DFT results

formula & symmetry & case & functional & remark & result \\
\hline
La3Zn8GaIn3 & P1 & close pair & r²SCAN+SOC & - & density of states within about 0.4 eV of the Fermi level 0.388 states/eV per atom \\
NbAgIn2 & P4/mmm & Mg substituting for Ag, 1 in 8 & GGA-PBEsol & - & density of states within about 0.4 eV of the Fermi level 0.459 states/eV per atom \\
orthorhombic In₂SnGeGa₂Te₆ & No. 38 & - & r²SCAN & - & density of states within about 0.4 eV of the Fermi level 0.387 states/eV per atom; energy of mixing from InGeGaTe3 and InSnGaTe3 in the I4mm structure 5.403 meV/atom \\
rhombohedral Y₄Zn₃In & No. 166 & neutral Zn vacancy (VZn) (8-fold site), simulation box of 32 atoms & GGA-PBEsol & - & density of states within about 0.4 eV of the Fermi level 0.878 states/eV per atom \\
orthorhombic La₄AlSn₃ & No. 25 & neutral La vacancy (VLa) (next to 7 Sn), simulation box of 32 atoms & TASK & - & density of states within about 0.4 eV of the Fermi level 0.661 states/eV per atom \\
tetragonal Y₂Sc₄Ge₃O₂ & No. 139 & neutral Ge vacancy (VGe) (8-fold site), simulation box of 33 atoms & HISS & - & density of states within about 0.4 eV of the Fermi level 0.490 states/eV per atom \\
ScRhAu2 & P4/mmm & neutral Sc vacancy, 32-atom cell & r²SCAN-L & - & density of states within about 0.4 eV of the Fermi level 0.365 states/eV per atom \\
Ca2ZnSn & P4/mmm & neutral Ca interstitial, 32-atom cell & HSE06 & - & density of states within about 0.4 eV of the Fermi level 0.380 states/eV per atom \\
tetragonal BaMgAg & No. 129 & - & HSE12s & - & density of states within about 0.4 eV of the Fermi level 0.665 states/eV per atom \\
tetragonal Sr₂RuRhSi₂ & No. 115 & - & rev-vdW-DF2 & - & density of states within about 0.4 eV of the Fermi level 0.535 states/eV per atom \\
Sr2Zn4AlSn3 & C222 & Ga substituting for Zn (site 2 of 3), 1 in 12 & HSEsol & - & density of states within about 0.4 eV of the Fermi level 0.189 states/eV per atom \\
triclinic Ca₉In₄N & No. 2 & - & N12 & - & density of states within about 0.4 eV of the Fermi level 0.700 states/eV per atom \\
TiAgAl2 & I-4m2 & neutral Ag vacancy, 36-atom cell & r²SCAN & - & density of states within about 0.4 eV of the Fermi level 0.749 states/eV per atom \\
Cu6Se3SCl4 & R3 & - & GGA-PBEsol & - & density of states within about 0.4 eV of the Fermi level 0.830 states/eV per atom; energy of mixing from Cu3Se2Cl2 and Cu3S2Cl2 in the I213 structure -0.455 meV/atom \\
Y4In2O & P21/m & - & HSE06 & - & density of states within about 0.4 eV of the Fermi level 0.372 states/eV per atom \\
monoclinic ZrAg₄ & No. 12 & - & r²SCAN & - & density of states within about 0.4 eV of the Fermi level 0.424 states/eV per atom; shear modulus (Hill average) 28.79 GPa; Young's modulus (Hill average) 79.31 GPa; Poisson's ratio (Hill average) 0.378; longitudinal speed of sound in a polycrystal 3.909 km/s; transverse speed of sound in a polycrystal 1.734 km/s \\
SrPd2In & P63/mmc & - & BEEF-vdW & - & density of states within about 0.4 eV of the Fermi level 0.471 states/eV per atom \\
rhombohedral Ti₄Co₇Ge₃Si₃ & No. 160 & - & MS0 & - & density of states within about 0.4 eV of the Fermi level 0.754 states/eV per atom \\
tetragonal NpSbSe & No. 129 & - & r²SCAN & - & density of states within about 0.4 eV of the Fermi level 0.359 states/eV per atom; spin polarisation near the Fermi level 80.88 %; largest spin moment on one atom 3.758 μB \\
tetragonal Mg₄SnSb & No. 123 & neutral antisite Sb on the Sn sublattice (SbSn), simulation box of 48 atoms & r²SCAN & doubtful & density of states within about 0.4 eV of the Fermi level 0.396 states/eV per atom \\
trigonal SrCaPt₈B₂ & No. 162 & - & r²SCAN & - & density of states within about 0.4 eV of the Fermi level 0.477 states/eV per atom \\
tetragonal NiZnAs & No. 129 & neutral interstitial Ni (Niᵢ), simulation box of 24 atoms & r²SCAN & - & density of states within about 0.4 eV of the Fermi level 0.443 states/eV per atom \\
hexagonal CeNi₄B & No. 191 & neutral B vacancy (VB), simulation box of 36 atoms & GGA-PBEsol & - & density of states within about 0.4 eV of the Fermi level 1.317 states/eV per atom \\
orthorhombic Ti₃AlO & No. 63 & neutral Ti vacancy (VTi) (15-fold site), simulation box of 30 atoms & r²SCAN & - & density of states within about 0.4 eV of the Fermi level 0.595 states/eV per atom \\
cubic ZrIrPdAl & No. 216 & - & vdW-DF-C09 & - & density of states within about 0.4 eV of the Fermi level 0.577 states/eV per atom \\
Co4Fe3Ni & P-4m2 & - & HSE06 & - & density of states within about 0.4 eV of the Fermi level 0.358 states/eV per atom; spin polarisation near the Fermi level -47.88 %; largest spin moment on one atom 3.120 μB \\
SrNiAl2 & R-3m & Ga substituting for Al, 1 in 16 & HISS & - & density of states within about 0.4 eV of the Fermi level 0.530 states/eV per atom \\
γ-Nb4N3 & I4/mmm & Se substituting for N (site 1 of 2), 1 in 15 & GGA-PBEsol & - & density of states within about 0.4 eV of the Fermi level 0.425 states/eV per atom \\
orthorhombic FeAl₆ & No. 63 & Sc substitutional on Al (ScAl) (site 2 of 3), 1 out of 24 & GGA-PBEsol & - & density of states within about 0.4 eV of the Fermi level 0.351 states/eV per atom \\
trigonal Hf₅Si₄ & No. 162 & - & HSE12s & - & density of states within about 0.4 eV of the Fermi level 0.358 states/eV per atom \\
tetragonal HfZr₂NbN₄ & No. 123 & Na substitutional on Zr (NaZr), 1 out of 8 & r²SCAN+SOC & - & density of states within about 0.4 eV of the Fermi level 0.317 states/eV per atom \\
rhombohedral Sn₄Bi₂P & No. 166 & - & r²SCAN+SOC & - & density of states within about 0.4 eV of the Fermi level 0.369 states/eV per atom \\